When a sheet of rhombohedral cadmium(II) chloride (R3̄m) (layer number N = 1) is calculated with PBE+D3(BJ), the electron affinity is 4.03 eV. We ran DFT-LDA on a sheet of GeSSe (P3m1) (1 layer) (remark: doubtful) and found that its electron affinity is 5.57 eV. When a (110) film of CdZnTe2 (about 9 Å thick, with Se for the outermost Te) is calculated with HSE06@PBE, the electron affinity is 3.92 eV. We ran PBE+D3(BJ) on the (1 0 0) facet of monoclinic tin germanide (SnGe₂) (C2/m) (slab thickness 18.9 Å, H-passivated) and found that its electron affinity is 4.28 eV.